We ran r2SCAN meta-GGA on spinel Mn3ZnLi2O8 and found that its G-modulus is 71 GPa and its elastic modulus (E) is 183 GPa.